Compound & Symmetry & System & Method & Remark & Result \\
\hline
cadmium telluride & - & interstitial argon atom, atoms exchanged with reservoirs of the pure elements & r²SCAN+rVV10 with HSE06 band edges & a lower state may be missing; not checked against measurements & energy of defect formation with the Fermi level at the gap centre 1.66 eV; favored charge state for the Fermi level at the gap center 0.00 e \\
HfSiO4 & I41/amd & Se on O's site & DD-RSH-CAM & a charge may not be stable & ε(2+/1+) − E$_v$ 3.00 eV; E$_c$ − ε(2+/1+) 5.89 eV; ε(1+/0) − E$_v$ 3.16 eV; donor ionization energy (1+/0) 5.73 eV \\
amorphous Al2O3 with 7.2 F per nm² & - & ligand transfer F* + AlCl3 → Cl* + AlFCl2, which hands Cl to a top Al atom (originally bonded to 2 O and 2 F), 1.11 nm² cell & r²SCAN+rVV10 & one patch of a glass that a learned potential made; the surface is metastable, as it has a lower form & bond distance of the new Cl–Al bond in the final state 2.08 Å \\
rhombohedral lanthanum aluminate & - & antimony at the aluminum position, overall spin moment 1 μB when the defect charge is +1, 0 μB when it is 0 & r²SCAN & one charge is never the lowest (negative U); such barriers missed their lab check, and real ones can be far lower & classical electron capture barrier at charge +1 from the configuration coordinate diagram 0.05 eV; hole capture barrier E$_b$ (classical, CCD, initial charge state q = 0) 0.81 eV \\
a-SiO$_2$ (4.1 OH/nm²) & - & I atom (in a molecule with no bond to the surface; bonded to Si; one of 4 alike) of intact adsorbed SiI4, surface coverage 0.69 nm⁻² & r²SCAN+rVV10 & one small patch, and a learned potential made the glass; the surface is metastable, as it has a lower form & I-Si bond distance 2.42 Å; height along the surface normal, measured from the adsorbate-free slab's topmost heavy atom 2.2 Å \\
diffusion of the interstitial F along the (114)[1-10] symmetric tilt grain boundary in C11b MoSi2 & - & - & RPBE & not checked against measurements; some host atoms leave their sites in the lowest form & defect segregation energy with respect to bulk MoSi$_2$ (negative = bound) -3.23 eV \\
hydroxylated hexagonal La$_2$O$_3$(0001) surface with 10.0 OH/nm² & - & reaction O-H* + O-Ta(NMe2)4* → (O)2Ta(NMe2)3* + HNMe2 (later ligand exchange; following O-H* + Ta(NMe2)5 → O-Ta(NMe2)4* + HNMe2; the grafted Ta is bonded to one O of the surface), 1.20 nm² surface cell & transition-state theory on r²SCAN+rVV10 & this method missed its lab check on barriers; the products lie above the transition state & log₁₀ of the first-order rate constant for barrier crossing at 100 °C, in s⁻¹ 8.8; log₁₀ of the first-order rate constant for barrier crossing at 200 °C, in s⁻¹ 9.6; log₁₀ of the first-order rate constant for barrier crossing at 300 °C, in s⁻¹ 10.1; log₁₀ of the first-order rate constant for barrier crossing at 400 °C, in s⁻¹ 10.5 \\
clean Si(001)-(2×1) capped with a single atomic layer of Ge & - & neutral N atom on Si's site, 2.36 nm² surface cell & r²SCAN+rVV10 & - & mean N–host bond length in the ninth atomic layer 1.84 Å \\
the gas-phase protolysis Al(CH3CH(CH3)O)(CH3)2 + CH3OH → Al(CH3O)(CH3)2 + CH3CH(CH3)OH & - & - & ωB97M-V//ωB97X-D3(BJ) & - & ΔH$_{rxn}$ at 298 K 1.2 kJ/mol; Δ$_r$G(100 °C, 1 bar) -0.9 kJ/mol; Δ$_r$G(200 °C, 1 bar) -2.0 kJ/mol; Δ$_r$G(300 °C, 1 bar) -3.2 kJ/mol; Δ$_r$G(400 °C, 1 bar) -4.5 kJ/mol \\
monoclinic HfO2 & P21/c & Sr on Hf's site next to Ta on Hf's site, charge 0, spin 1/2, about C1 symmetry, nucleus: Hf with 7 O at 2.02 to 2.46 Å, 2.03 Å from the atom with the most spin & DD-PBE0 on HSE06 geometries & the isotropic part lacks core polarization & isotropic hyperfine coupling constant of ¹⁷⁷Hf -23.0 MHz; axial part (A∥ − A$_{iso}$)/2 of the ¹⁷⁷Hf hyperfine tensor -0.88 MHz \\
shorted MIM capacitor with a wurtzite AlN(0001) dielectric and Pt(111) electrodes & - & 8 cation planes thick, fcc Pt strained to fit the film, abrupt single-domain model, with 1/3 H added for each outermost cation at its top interface, polarized away from the top interface & HSE06 band edges on the r²SCAN+rVV10 line-up & this method missed its lab check; an electrode reconstructed & Schottky barrier for electrons Φ$_{Bn}$ (P away from the contact) 3.45 eV; n-type SBH (polarization into the interface) 3.58 eV; depth of the valence-band maximum below the electrode Fermi level (P away from the interface) 2.23 eV; hole injection barrier at the electrode to which the polarization points 2.09 eV \\
bare monoclinic ZrO2(-111) & - & O atom (in C3H9OSi; bonded to Si, and to Zr of the surface) of reacted SiMe3(OH) (split into C3H9OSi (on Zr) and H (on O)), coverage 0.75 per nm² & HSE06 ΔSCF on r²SCAN+rVV10 geometries & its lab check passed, but had no case like this; other products may be lower & E$_B$(O 1s) (adsorbate-free surface E$_{vac}$ = 0, calibrated to one experimental line) 535.09 eV; oxygen 1s core-electron binding energy shift (ΔCEBE) from the same level in the substrate -0.09 eV \\
zinc-blende InP & F-43m & N on P's site next to O on P's site, charge +1, atom: O with 3 In at 2.22 to 2.23 Å, part of the defect & PBEsol ΔSCF on r²SCAN geometries & such values missed their lab check; one k-point can split like atoms by about 0.3 eV & O 1s XPS chemical shift vs. O on the P site (q = +1) -0.40 eV \\
adsorbate-free Co(0001) & - & band of the skeletal bend at C bonded to two C, Co and N (mixed with the Co-C stretch of C bonded to two C, Co and N; the highest in wavenumber of 3 such; one mode per cell) at the reacting site after the step aniline → NHPh* + H* (aniline dissociates at a bond to H), cell area 0.8 nm² & rev-vdW-DF2 & not checked against measurements; the product may have lower forms & IR intensity per cell from the dynamic dipole normal to the surface 5.7 km/mol \\
4H-SiC(0001) slab whose top Si atoms each carry one H, after adsorbing 6.1 HF per nm² & - & 0.98 nm² surface cell & r²SCAN+rVV10 & a rebuilt layer, which a real surface needn't reach; on the hexagonally stacked one of this polytype's two terraces & average Bader atomic charge before the modification, for lifted surface C bonded to 1 of the added H -2.89 e; mean Bader charge after the modification, lifted surface C bonded to 1 H of the added atoms -2.16 e; average length of the intact C–Si back bonds before surface modification (lifted surface C bonded to 1 added H) 1.879 Å; mean interatomic distance r(C–Si) in the modified structure for intact back bonds of outward-displaced surface C coordinated by 1 added H 1.899 Å \\
reaction TiF4(g) + 7/3 (CH3)2NNH2(g) → TiN(s) + 7/3 CH3NCH2(g) + 1/6 N2(g) + NH3(g) + 4 HF(g) & - & - & optB88-vdW//rev-vdW-DF2 & this method missed its lab check, putting depositions too far uphill & reaction energy without zero-point or thermal corrections 2.38 eV; Gibbs reaction energy at 200 °C, all gases at 1 bar each -0.84 eV; Gibbs reaction energy at 300 °C, all gases at 1 bar each -1.43 eV; Gibbs reaction energy at 400 °C, all gases at 1 bar each -2.02 eV \\
AlN(10-10) passivated with one NH$_2$ group on every outermost Al and one H atom on every outermost N & - & band of the wag of NH2 bonded to Al (the lower in wavenumber of 2 such; 2 modes per cell) at the reacting site before the step N-H* + N-Hf(NH2)3* → (N)2Hf(NH2)2* + NH3 (earlier: HfCl4 binds at N-H and loses Cl as HCl, then NH3 replaces the grafted group's Cl with NH2, releasing HCl (three times)), cell area 0.9 nm² & r²SCAN+rVV10 & - & relative contribution of the named vibration to the band 30 % \\
amorphous phase of InGaZnO$_4$ (270 K/ps quench) & - & O atom (of a hydroxyl; neighbours In at 2.15 Å (which has 5 O), Zn at 2.30 Å (5 O), In at 2.42 Å (5 O); H at 0.974 Å; 0.97 Å from the defect) at interstitial H (charge +1; as a hydroxyl; nearest metals Zn at 2.6 Å, In at 2.6 Å, In at 2.7 Å, Zn at 2.9 Å and Ga at 3.2 Å) & r²SCAN with half a core hole & such values missed their lab check; a learned potential made the glass; includes a lasting rearrangement of the glass & defect-induced shift of the same atom's O K-edge onset 1.72 eV; O K-edge NEXAFS centroid shift referenced to the same atom without the defect 1.04 eV \\
N at the Σ5 CSL twist boundary on the (001) plane of fcc Rh & - & interstitial site, solute coverage 2.77 atoms/nm² & r²SCAN + Landauer transport & this method missed its lab check on pure metals' clean boundaries; may not be converged & impurity-induced excess boundary resistance (resistance × area) 0.010 fΩ m²; area-normalized resistance 0.409 fΩ m² \\
H_i in the interfacial region of HfO$_2$ on Ge(001) & - & 1.2 Å into the Ge from interface 2, the lower (001) face of Ge against HfO2, bonded to 1 O at charge +1, bonded to 1 O at charge -1, Fermi level at the VBM of Ge, against H2 molecules & r²SCAN & one site in one model; includes a wider rearrangement of the stack; not checked against measurements & E$_{form}$(q = 0) 0.64 eV \\
amorphous indium gallium oxide with an atomic In:Ga ratio of 3:1 & - & In atom (bonded to 6 O; 2.56 Å from the defect) at interstitial H (charge -1; as a hydroxyl; nearest metals In at 2.4 Å, Ga at 2.6 Å, In at 2.6 Å, In at 2.7 Å and In at 2.8 Å) & HSE06 on r²SCAN geometries & such values missed their lab check, which had only other elements; a learned potential made the glass; it may ionize in a larger cell; metals trap two of the electrons, and in HSE06 such forms are almost never as stable as charge +1 & ¹¹⁵In nuclear quadrupole coupling constant (C_Q) 118 MHz \\
alpha-Ga2O3 & R-3c & interstitial Au, with the pure elements as reservoirs & r²SCAN with HSE06 band edges & a lower state may be missing; an unsure finite-size correction; the guest may have taken a host atom's site; not checked against measurements & energy of defect formation with the Fermi level at the gap centre 6.87 eV; favored charge state for the Fermi level at the gap center 3 e \\
reaction NbCl$_5$(py)(g) + e⁻ → NbCl$_4$(py)(g) + Cl⁻(g) & - & py: pyridine & PBE0-D3(BJ)//ωB97X-D3(BJ) & not checked against measurements & reaction threshold energy from thermochemistry at 0 K -0.58 eV \\
surface reaction SiH$_3$N(CH$_3$)$_2$* → SiH$_2$N(CH$_3$)$_2$* + H* over PtSi(011), Si-terminated, axes b < a < c, with a preadsorbed F density of 5.1 per nm² & - & surface cell area 1.58 nm² & harmonic transition-state theory on RPBE//rev-vdW-DF2 & the surface itself rearranges; the layer rearranges into a higher form than its reference, and a lower one may exist; DFT didn't follow the whole path; may be too fast, as any rise to the separated fragments isn't counted & base-10 logarithm of the forward reaction rate constant in s⁻¹ at 200 °C 0.9; base-10 logarithm of the forward reaction rate constant in s⁻¹ at 300 °C 2.7; base-10 logarithm of the forward reaction rate constant in s⁻¹ at 400 °C 4.1 \\